* FeCo3Ni2 [P3m1]: SevenNet-0 (machine-learned potential) (remark: without LO-TO splitting) highest phonon wavenumber at q = 0 (without LO–TO splitting) 318 cm⁻¹